Simulation summary

AlYC(001) surface (space group Cmcm) | r²SCAN+D4 | work function: 3.52 eV
krautite MnHAsO4·H2O | r²SCAN+U+rVV10 | net moment: 0.00 μB/atom
Cs10AsPS8Cl4(120) surface (space group Imm2) | r2SCAN | surface energy: 0.19 J/m2
Ni31Si (space group I4/mmm) | r2SCAN | largest atomic moment: 0.82 μB | magnetisation: 0.74 T | size of the spin polarisation at Fermi level: 75 % | lead of parallel spins over the best other order: 29 meV per magnetic atom
WCdMg2O6 (space group R3) | an optimally tuned hybrid (PBE-based, with a spin-orbit correction) | calculated excess of the least direct gap over the band gap, by the optimally tuned hybrid: 0.18 eV
Y3Cu9Al2 (space group Immm), (010) surface | r2SCAN | surface energy: 1.42 J/m2
AlSc2N (space group C2/c) | r2SCAN | volume: 16.1 Å³/atom
CdSe (space group P63mc), (10-10) surface | r²SCAN+rVV10 | surface energy: 0.67 J/m2